Simulation summary

ordered In0.75Ga0.25N in Cm was studied in DFT (r2SCAN), where its formation energy from the elements equals -0.19 eV per atom.

Within DFT (PBEsol), zirconium oxysulfate in I-4m2 is found to have a formation energy from the elements of -2.25 eV per atom.

ZrRb2S2F2 in C2/m was studied in r2SCAN+rVV10, where its formation energy from the elements equals -2.63 eV per atom.

Within r2SCAN+rVV10, potassium carbodiimide in C2/m is found to have a formation energy from the elements of -0.63 eV per atom.

ReZrNaH6 in P6_3mc was studied in DFT (r2SCAN), where its formation energy from the elements equals -0.33 eV per atom.

B4 magnesium selenide was studied in DFT (r2SCAN), where its formation energy from the elements equals -1.47 eV per atom. Experiment gives MgSe (phase not stated) a formation enthalpy of -272.9 kJ/mol.

Ba2Zn in I4/mmm was studied in r2SCAN+rVV10, where its formation energy from the elements equals -0.14 eV per atom.

ZrMgSi in Pnma was studied in DFT (PBEsol), where its formation energy from the elements equals -0.53 eV per atom.

Within DFT (r2SCAN), Si12O23 in C2 is found to have a formation energy from the elements of -2.95 eV per atom.

Sn4Al2O7 in P-3m1 was studied in DFT (r2SCAN), where its formation energy from the elements equals -1.99 eV per atom.

Within r2SCAN+rVV10, yellow-phase cesium tin triiodide is found to have a formation energy from the elements of -1.07 eV per atom.

Within r2SCAN+rVV10, LuYTe3 in R-3 is found to have a formation energy from the elements of -1.57 eV per atom.